crystal  system  method  remark  impurity segregation energy with respect to a substitutional lattice site in bulk CuAl2 (negative if bound) [eV]
Ge on the Cu site at the (101)[010] symmetric tilt grain boundary in θ-CuAl2  solute swapped for a Cu atom 2.0 Å from the plane of the boundary, one per 0.92 nm² of boundary area  r2SCAN  not checked against measurements; a lower structure of the clean boundary exists  0.09
Co substituting for Al at the coincidence interface of Al-terminated θ-CuAl2(001) with Ta-terminated WC-type TaN(0001)  substituting on the most open Al site, one solute atom per 1.08 nm², matched at 3:15 surface cells, rotated by 15°, TaN strained by 0.1% and -3.7%  r2SCAN  not checked against measurements; an idealized interface, with no sites tried inside the TaN; a lower, rearranged form isn't counted  -0.35